Q: What does r2SCAN+rVV10 give for an Al atom (in AlCl3; bonded to 3 Cl, and to O of the surface; one of 2 alike) of reacted Al2Cl6 (split into 2 × AlCl3 (on O)) on OH-terminated α-cristobalite SiO<sub>2</sub>(101) bearing 4.9 single Si–OH groups per square nanometer (coverage 0.61 × 10¹⁴ cm⁻²) (remark: other products may be lower)?
A: The smallest bonded Al–Cl distance is 2.09 Å, the max. Al-Cl bond distance is 2.14 Å, the interatomic distance of the Al-O bond (adsorbate to substrate) is 1.90 Å and the Δz above the uppermost heavy atom of the adsorbate-free surface is 1.5 Å.

Q: What does r2SCAN+rVV10 give for an Al atom (bonded to 3 Cl, and to F of the surface) of intact adsorbed AlCl3 on amorphous Al2O3 with 7.2 F per nm² (coverage 0.90 per nm²) (remark: one small patch, and a learned potential made the glass; the surface is metastable, as it has a lower form; a bond of the surface opens)?
A: The smallest bonded Al–Cl distance is 2.07 Å, the max. Al-Cl bond distance is 2.24 Å, the interatomic distance of the Al-F bond (adsorbate to substrate) is 1.80 Å and the Δz above the uppermost heavy atom of the adsorbate-free surface is 1.3 Å.

Q: What does r2SCAN+rVV10 give for an Al atom (bonded to 3 Cl, and to Ni of the surface) of intact adsorbed AlCl3 on clean NiAl(110) (coverage 1.08 × 10¹⁴ cm⁻²)?
A: The smallest bonded Al–Cl distance is 2.11 Å, the max. Al-Cl bond distance is 2.25 Å, the interatomic distance of the Al-Ni bond (adsorbate to substrate) is 2.32 Å and the Δz above the uppermost heavy atom of the adsorbate-free surface is 2.1 Å.

Task: estimate the r2SCAN+rVV10 result for an Al atom (bonded to 3 Cl, and to 3 Rh of the surface) of intact adsorbed AlCl3 on adsorbate-free Rh(111) (coverage 1.01 × 10¹⁴ cm⁻²) (remark: at best metastable, as a reacted form is lower).
Answer: smallest bonded Al–Cl distance 2.11 Å, max. Al-Cl bond distance 2.24 Å, d<sub>min</sub>(Al_ads–Rh_surf) 2.44 Å, d<sub>max</sub>(Al–Rh) to the surface 2.78 Å and Δz above the uppermost heavy atom of the adsorbate-free surface 2.2 Å

Task: estimate the r2SCAN+rVV10 result for an Al atom (in Al2Cl5; bonded to 3 Cl, and to 3 Cu of the surface; one of 2 alike) of reacted Al2Cl6 (split into Al2Cl5 (on Cu) and Cl (on Cu)) on adsorbate-free Cu(111) (coverage 1.14 × 10¹⁴ cm⁻²) (remark: other products may be lower).
Answer: smallest bonded Al–Cl distance 2.17 Å, max. Al-Cl bond distance 2.29 Å, d<sub>min</sub>(Al_ads–Cu_surf) 2.47 Å, d<sub>max</sub>(Al–Cu) to the surface 2.64 Å and Δz above the uppermost heavy atom of the adsorbate-free surface 2.2 Å

Q: What does r2SCAN+rVV10 give for an Al atom (in AlCl2; bonded to 2 Cl, and to 2 F of the surface) of reacted AlCl3 (split into AlCl2F (with F from the slab, on F) and Cl (on Si)) on Si(100)-(2×1), with one F on each dimer atom (coverage 0.85 per nm²) (remark: other products may be lower)?
A: The smallest bonded Al–Cl distance is 2.07 Å, the max. Al-Cl bond distance is 2.13 Å, the d<sub>min</sub>(Al_ads–F_surf) is 1.68 Å, the d<sub>max</sub>(Al–F) to the surface is 1.93 Å and the Δz above the uppermost heavy atom of the adsorbate-free surface is 0.6 Å.

Task: estimate the r2SCAN+rVV10 result for an Al atom (bonded to 3 Cl, and to 2 Ru and Al of the surface) of intact adsorbed AlCl3 on clean RuAl(110) (coverage 1.00 × 10¹⁴ cm⁻²) (remark: at best metastable, as a reacted form is lower).
Answer: smallest bonded Al–Cl distance 2.16 Å, max. Al-Cl bond distance 2.19 Å, interatomic distance of the Al-Ru bond (adsorbate to substrate) 2.60 Å, Al–Al(surface) bond distance 2.67 Å and Δz above the uppermost heavy atom of the adsorbate-free surface 2.1 Å